{"compound": "NaLaHfSnO6", "space_group": "R3, No. 146", "method": "WC", "energy of mixing ΔE_mix (reference states: NaLaSn2O6 and NaLaHf2O6, both in space group R3) [meV/atom]": -11.19}